Calculated properties

We ran PBEsol on lanthanum-doped Hf0.5Zr0.5O2, monoclinic P21/c polymorph, 6.25% cation-site substitution, 1.56% of O sites vacant as compensation (in-plane cell vectors of the polar phase's (111) plane scaled by 0% biaxial strain, own orientation of lowest energy, one special quasi-random Hf15Zr15La2O63 cell) (remark: not checked against measurements) and found that its mean static relative permittivity at constant strain is 21.5, its static κ normal to the film at fixed strain, with the long axis about 55° and the 2-fold axis about 55° off the film normal and the normal in the obtuse angle is 23.1, its direction-averaged optical permittivity is 5.33, its smallest principal component of the clamped static dielectric tensor is 19.3, its intermediate principal static dielectric constant (strain-clamped) is 21.4 and its maximum principal static dielectric constant, strain-clamped is 23.7.
When silicon-doped tetragonal-phase ZrO2 (P42/nmc), doping level 6.25% of cation sites (in-plane cell vectors of the polar phase's (001) plane scaled by -2% biaxial strain, own orientation of lowest energy, one special quasi-random Zr30Si2O64 cell) is calculated with r2SCAN (remark: the same calculation in r2SCAN+rVV10 missed its lab check), the mean static relative permittivity at constant strain is 36.0, the zero-frequency out-of-plane permittivity, strain-clamped, with in-plane fourfold axis is 44.1, the smallest principal component of the clamped static dielectric tensor is 19.2, the intermediate principal static dielectric constant (strain-clamped) is 42.9 and the maximum principal static dielectric constant, strain-clamped is 45.9.
We ran r²SCAN+rVV10 with PBEsol's Born charges and ε∞ on rutile TiO2 with 2 Y for Ti and 1 Mo for Ti in 8 formula units (lowest arrangement found, stress-free, space group Imm2, the ideal rutile cell's axes a ≤ b, single domain at 0 K and fixed strain) (remark: this method missed its lab check; the cell is polar, so this may be a frozen ferroelectric's response; undoped rutile TiO2 comes out much too soft) and found that its avg. static dielectric constant κ is 38.2, its static ε_r (E ∥ a) is 40.8, its static relative permittivity along the b axis is 40.8 and its static dielectric constant along c is 33.2.
When t-phase (P42/nmc) HfO2 with Al dopants on 6.25% of cation sites and both compensating (1.56%) and uncompensated (3.12%) vacancies on the O sublattice (fully relaxed Hf30Al2O61 supercell, one special quasi-random structure) is calculated with LDA (remark: the same calculation in r2SCAN+rVV10 missed its lab check; the tetragonal cell is distorted, and is tetragonal only on average), the mean static relative permittivity at constant strain is 26.0, the smallest principal component of the clamped static dielectric tensor is 21.1, the intermediate principal static dielectric constant (strain-clamped) is 27.7 and the maximum principal static dielectric constant, strain-clamped is 29.3.
When polar orthorhombic (Pca21) HfO2 with Sr on 3.12% of the cation sites and compensating vacancies on 1.56% of the O sites ((111) film at -1% biaxial strain, one quasi-random Hf31SrO63 cell) is calculated with LDA (remark: not checked against measurements), the mean static relative permittivity at constant strain is 20.7, the out-of-plane static dielectric constant at fixed strain is 21.6, the direction-averaged optical permittivity is 5.11, the ε_11^S (static, a = long axis) is 18.6, the ε_22(0), electronic plus ionic, at fixed strain is 22.1 and the static dielectric tensor component ε_33 at fixed strain, with 3 along the polar axis c is 21.3.
When monoclinic (P21/c) HfO2 with Y on 6.25% of the cation sites and compensating vacancies on 1.56% of the O sites (clamped to the polar phase's (001) plane at -3% biaxial strain, in its own lowest orientation, one quasi-random Hf30Y2O63 cell) is calculated with LDA (remark: not checked against measurements), the mean static relative permittivity at constant strain is 16.4, the out-of-plane static dielectric constant (constant strain, long axis parallel to the film normal, twofold axis perpendicular to it) is 14.3, the direction-averaged optical permittivity is 4.98, the smallest principal component of the clamped static dielectric tensor is 14.1, the intermediate principal static dielectric constant (strain-clamped) is 17.0 and the maximum principal static dielectric constant, strain-clamped is 18.1.
We ran PBEsol on polar Pca2₁ orthorhombic HfO2 (+3% biaxial strain in the (001) plane of the film) (remark: not checked against measurements) and found that its mean static relative permittivity at constant strain is 26.7, its out-of-plane static dielectric constant at fixed strain is 26.0, its direction-averaged optical permittivity is 5.12, its ε_11^S (static, a = long axis) is 21.8, its ε_22(0), electronic plus ionic, at fixed strain is 32.2 and its static dielectric tensor component ε_33 at fixed strain, with 3 along the polar axis c is 26.0.
When the polar Pca2₁ phase of Hf0.5Zr0.5O2 with 12.5 cat.% Y and compensating vacancies on 3.12% of O sites (fully relaxed Hf14Zr14Y4O62 supercell, one special quasi-random structure) is calculated with LDA, the mean static relative permittivity at constant strain is 25.1, the ε_11^S (static, a = long axis) is 20.9, the ε_22(0), electronic plus ionic, at fixed strain is 25.0 and the static dielectric tensor component ε_33 at fixed strain, with 3 along the polar axis c is 29.3.
We ran r2SCAN on samarium-doped ZrO2, monoclinic P21/c polymorph, 12.5% cation-site substitution, 3.12% of O sites vacant as compensation (fully relaxed Zr28Sm4O62 supercell, one special quasi-random structure) and found that its mean static relative permittivity at constant strain is 20.4, its smallest principal component of the clamped static dielectric tensor is 17.4, its intermediate principal static dielectric constant (strain-clamped) is 21.0 and its maximum principal static dielectric constant, strain-clamped is 22.6.
We ran HSE06 on tetragonal (P42/nmc) Hf0.5Zr0.5O2 with Tm on 18.8% of the cation sites and compensating vacancies on 4.69% of the O sites (stress-free, one quasi-random Hf13Zr13Tm6O61 cell) (remark: the same calculation in r2SCAN+rVV10 missed its lab check; the tetragonal cell is distorted, and is tetragonal only on average; nearer to cubic than to tetragonal) and found that its mean static relative permittivity at constant strain is 33.9, its smallest principal component of the clamped static dielectric tensor is 27.6, its intermediate principal static dielectric constant (strain-clamped) is 32.1 and its maximum principal static dielectric constant, strain-clamped is 41.8.
We ran LDA on Ga-substituted rutile TiO2 (8-f.u. supercell, 2 Ga_Ti, 1 oxygen vacancy) (film orientation: (110), biaxial strain: 0%, space group: Cm, configuration: lowest in energy found, axes: ideal rutile with a ≤ b, conditions: single domain, 0 K, fixed strain) (remark: the same calculation in r2SCAN+rVV10 missed its lab check; functionals disagree on whether it's polar; for one orientation of the dopants; undoped rutile TiO2 comes out much too soft) and found that its avg. static dielectric constant κ is 102, its static out-of-plane permittivity is 79.6, its static ε_r (E ∥ a) is 126, its static relative permittivity along the b axis is 126 and its static dielectric constant along c is 52.8.
When (Ga, Nb)-codoped t-ZrO2 (P42/nmc) with dopants on 6.25% and 6.25% of cation sites, respectively (fully relaxed Zr28Ga2Nb2O64 supercell, one special quasi-random structure) is calculated with r2SCAN (remark: the same calculation in r2SCAN+rVV10 missed its lab check; the tetragonal cell is distorted, and is tetragonal only on average; the cell is held, and may deform if free), the mean static relative permittivity at constant strain is 50.7, the smallest principal component of the clamped static dielectric tensor is 17.8, the intermediate principal static dielectric constant (strain-clamped) is 56.0 and the maximum principal static dielectric constant, strain-clamped is 78.2.